Calculated properties

Formula	System	Method	Largest displacement of a host atom (in the cell, from all its H atoms together) [Å]	Strain energy of the host lattice (in the cell, from all its H atoms together) [eV]
H at a subsurface interstitial site of Pd(111)	adsorbate density 15.1 H nm⁻² (9/cell), lowest-energy position of the weakest-bound atom for depths from 2.15 to 4.3 Å, remaining adsorbates on the surface	rev-vdW-DF2	0.13	0.13